DFT results

Task: estimate the PBEsol result for CTaV2 (P4/nmm).
Answer: shear elastic modulus 100 GPa and E 263 GPa

Task: estimate the r2SCAN result for AlCuMg2Se4 (Pmn21).
Answer: mean atomic volume 23.9 Å^3/atom

Task: estimate the r2SCAN result for La5Pt6 (Cmmm).
Answer: net spin moment 0.00 Bohr magnetons per atom

Q: What does r2SCAN give for LaSnZn (P63/mmc)?
A: The volumetric mass density is 6.81 g/cm³, the formation energy with respect to competing phases is -90 meV per atom, the cohesive energy of the solid is 3.64 eV atom⁻¹ and the total density of states (TDOS) at E_F is 0.14 per eV per atom.

Q: What does HSE06 with spin-orbit coupling give for AgInGeSe4 (I-4)?
A: The calculated VBM–CBM gap is 1.76 eV.
Experiment gives AgInGeSe4 (tetragonal) a band gap of 1.58 eV.

Q: What does r2SCAN give for AlNiTh (P-62m)?
A: The bulk modulus is 109 GPa.

Q: What does r²SCAN, intrinsic part, bands filled at 300 K give for Ca5Si2Bi (I4/mcm) (remark: without its moments)?
A: The r²SCAN intrinsic SHC for a spin current polarized along its flow direction is 31 ħ/e S/cm and the spin Hall conductivity (r2SCAN) is 16 ħ/e S/cm.

Q: What does r2SCAN give for Ca3MgO4 (Cmmm)?
A: The lattice contribution to the thermal conductivity at 300 K, maximized over direction (Boltzmann equation, r2SCAN functional) is 7.61 W/m·K.

Q: What does HSE06 give for InLi5S4 (Pmmn)?
A: The calculated lowest direct bandgap is 4.01 eV.

Task: estimate the r2SCAN result for Ga2O7Zn4 (P63/mmc).
Answer: mean atomic volume 11.2 Å^3/atom

Q: What does HISS give for Cd2CuGaS4 (I-42m)?
A: The HISS-predicted energy gap is 2.43 eV and the calculated difference between the lowest direct and fundamental band gaps (E_dir − E_g) in HISS is 0.00 eV.

Q: What does HSE06 give for K2MgGeTe4 (I-42m)?
A: The calculated lowest direct bandgap is 1.56 eV, the volumetric mass density is 4.20 g/cm³ and the formation energy with respect to competing phases is -9 meV per atom.